Computed values

ScP5 [P21/m] by HSE -> calculated direct gap Eg^dir 1.12 eV